DFT results

| crystal | symmetry | case | functional | remark | surface formation energy [J m-2] | experimental value |
|---|---|---|---|---|---|---|
| Sn₂SSe(112̄0) slab | No. 166 | 6.3 Å film | PET-MAD-S 1.6 (machine-learned potential) | - | 0.54 | - |
| HfWN₂ (hafnium tungsten nitride) | No. 187 | (112̄0) face, 7.3 Å film | DFT-LDA | doubtful: it includes the strain energy of another functional's geometry | 1.40 | - |
| rock-salt magnesium sulfide(110) slab | - | 5.5 Å film | r2SCAN+D3(BJ) | doubtful: it includes the strain energy of another functional's geometry | 1.37 | - |
| tetragonal scheelite bismuth vanadate(001) slab | No. 88 | 8.7 Å film | DFT-LDA | doubtful: it includes the strain energy of another functional's geometry | 0.65 | - |
| bismuth oxyselenide(101) slab | No. 139 | 11.0 Å film | SevenNet-0 (machine-learned potential) | - | 0.37 | - |
| low cristobalite (silica) | - | (001) face, 5.2 Å film | BKS (force field) | - | 3.13 | SiO2 (amorphous): mean surface energy 0.27 J/m² (surface enthalpy) |
| rock-salt sodium bromide(110) slab | No. 225 | 16.7 Å film | DFT (PBE) | doubtful: it includes the strain energy of another functional's geometry | 0.25 | NaBr (Fm-3m): surface energy 0.178 J/m² ((001) face, extrapolated to 0 K, cleavage or contact angle) |
| TiNbO4 | I-4m2 | (100) surface, 5.9 Å film | DFT (PBEsol) | - | 0.81 | - |
| titanium monosilicide(100) slab | No. 65 | 7.2 Å film | PET-OMAD-S (machine-learned potential) | - | 1.64 | - |
| Ti₂Pd₃ intermetallic | No. 63 | (001) face, 6.8 Å film | MEAM (force field) | - | 2.17 | - |
| hcp silver(0001) slab | - | 9.5 Å film | r2SCAN+D3(BJ) | doubtful: it includes the strain energy of another functional's geometry | 1.27 | Ag (Fm-3m): mean surface energy 1.13 J/m² (solid-vapor interface) |
| aluminum(001) slab | - | 14.1 Å film | r2SCAN+D3(BJ) | - | 1.37 | Al (Fm-3m): mean surface energy 0.98 J/m² |
| beta-SbO2 | C2/c | (110) surface, 7.9 Å film | DFT (PBEsol) | - | 1.19 | - |
| LiAg₂Cd intermetallic | No. 225 | (110) face, 4.6 Å film | DFT (PBE) | - | 0.64 | - |
| YGe3 | Cmcm | (001) surface, 5.8 Å film | PET-OMAD-S (machine-learned potential) | - | 1.14 | - |
| Al2GaB3N3P3 | P31m | (10-10) surface, 14.3 Å film | PBE+D3(BJ) | - | 1.70 | - |
| zinc-blende cadmium selenide(110) slab | No. 216 | 10.7 Å film | SevenNet-0+D3(BJ) (machine-learned potential) | - | 0.46 | - |
| Na₃In₂CoO₆ (sodium indium cobalt oxide) | No. 12 | (010) face, 9.4 Å film | DFT (PBEsol) | - | 1.30 | - |
| SrF2 | Pnma | (010) surface, 5.7 Å film | DFT (PBE) | doubtful: it includes the strain energy of another functional's geometry | 0.55 | SrF2 (fluorite, Fm-3m): surface energy 0.356 J/m² (controlled cleavage) |
| PbSnS₂ (lead tin sulfide) | No. 38 | (010) face, 10.3 Å film | PET-OMat-S (machine-learned potential) | - | 0.34 | - |
| cinnabar-type cadmium telluride(101̄0) slab | - | 13.1 Å film | MACE-MPA-0 (machine-learned potential) | - | 0.33 | - |
| Ta₂VCN₂(010) slab | No. 38 | 8.9 Å film | DFT-LDA | - | 3.92 | - |
| diaspore (HAlO₂) | - | (110) face, 5.5 Å film | DFT (PBE) | doubtful: the cells may differ in a second way, such as a distortion that only some of them made, so their differences needn't come from the stated change | 0.99 | HAlO2 (boehmite, Cmcm): mean surface energy 0.5 J/m² (surface enthalpy) |
| Ga₅P₂As₃(112̄0) slab | No. 160 | 7.9 Å film | DFT (PBEsol) | - | 0.73 | - |